HSE06 predicts that PtSnO4 [I4_1md] has a ΔEf of -1.1 eV per atom.
HSE06 gives the neutral point defect V_Te in In2STe2 [Fdd2] (30-atom cell) a calculated width of the largest electronic gap close to EF of 1.460 eV and a calculated gap between the highest occupied and lowest unoccupied levels of 1.460 eV.
TM gives a two-dimensional structure of Ti2Zr2Hf6Se19Cl a density of electronic states g(E) within roughly 0.4 eV on either side of the Fermi level of 0.283 states/eV per atom.
PET-OMat-S (machine-learned potential) predicts that a neutral Al vacancy (site 2 of 3) in GaAlAs2 [P1] (24-atom cell, from the pure elements) has an energy of formation of 3.6 eV.
HISS predicts that Fe2YO4 [C2/m] has a calculated width of the largest electronic gap close to EF of 1.716 eV, a calculated gap between the highest occupied and lowest unoccupied levels of 1.258 eV and a largest local magnetic moment (spin contribution) of 3.853 Bohr magnetons.
LDA predicts that the point defect Pb_Bi in Bi2Na [Fd-3m] (1 in 16) (remark: doubtful) has an energy of substitution of 0.2 eV.
N12 gives the (10-10) surface of Ga2Rh2Ge [P-3m1] (3.6 Å film) (remark: doubtful) an E_vac − EF of 4.1 eV.
r²SCAN+SOC gives Ca2AgAuAs2 [P-6m2] (remark: doubtful: it includes the strain energy of another functional's geometry) a ΔEf of -0.9 eV per atom.
HSE06 predicts that the (110) surface of YbIr [Pm-3m] (9.3 Å film) (remark: doubtful: it includes the strain energy of another functional's geometry) has a surface formation energy of 1.2 J/m².
r²SCAN+rVV10 predicts that a neutral Zn vacancy in CoPd6Zn [P4/mmm] (32-atom cell) (remark: doubtful) has a total magnetic moment per cell of 14.17 Bohr magnetons.
HSE06 predicts that the (110) surface of NbHf2CN2 [I4mm] (11.2 Å film) (remark: doubtful: it includes the strain energy of another functional's geometry) has a surface formation energy of 1.5 J/m².
HSE06 predicts that the (100) surface of WAlO4 [Cmmm] (12.7 Å film) has a calculated band gap of 0.0 eV.